Calculated properties

Calculations on Ga2PAs [Cm] (-1.6% uniaxial strain along [001]) with HSE06@PBE yield a calculated VBM–CBM gap of 1.64 eV. When unstrained GaP0.5As0.5 (alloy, F-43m) is measured, the band gap is 2.05 eV.